Compound	Symmetry	Case	Theory	Result
copper zinc oxide Cu$_{2}$ZnO$_{4}$	I4$_{1}$/a	(001) in-plane biaxial strain of -1.2%	PET-MAD-S 1.6 (machine-learned potential)	ΔE vs. the undeformed cell 2.649 meV per atom; average in-plane normal stress (+ tensile, − compressive) -3.714 GPa
K2TaBr6	Fm-3m	-1.2% uniaxial strain along [110]	MACE-MPA-0 (machine-learned potential)	ΔE vs. the undeformed cell 0.182 meV per atom; stress along the uniaxial loading direction (positive for tension) -0.154 GPa